1. ScInS3, neutral scandium-site vacancy in a sheet, 20-atom cell: BLYP (remark: doubtful: the cell, or its vacuum, may be too small for this result) valence band maximum below the vacuum level 5.97 eV
2. Cd3Zn3SeTe5 [P1], indium atom occupying a cadmium lattice site (site 2 of 3), 1 in 6: DFT (LDA) (remark: doubtful: it includes the strain energy of another functional's geometry) ΔE_sub 0.63 eV
3. Ti8SiC3 [R-3m], zirconium atom occupying a titanium lattice site (3-fold site), 1 in 16: DFT-HSE06 ΔE_sub -0.46 eV
4. W3MoS4Se2Te2 [P3m1], phosphorus atom occupying a sulfur lattice site (site 4 of 4), 1 in 16: DFT-PBEsol (remark: doubtful) net magnetic moment of the simulation cell (spin only) 0.000 μB, largest atomic spin magnetic moment 0.000 μB
5. Hf8Sn [I4/mmm], (1 0 0) facet, 4.7 Å film: DFT-PBEsol (remark: doubtful) electronic density of states near the Fermi level (within about 0.2 eV) 1.096 states/eV per atom
6. MoAl12 [Im-3], neutral aluminum self-interstitial, 52-atom cell: optB88-vdW (remark: doubtful) electronic density of states near the Fermi level (within about 0.4 eV) 0.318 states/eV per atom
7. MgLaRu [P-62m]: MGGAC calculated energy band gap 0.00 eV
8. KRbNbBr2I4 [C2]: PET-OMAD-S (machine-learned potential) compression modulus 12 GPa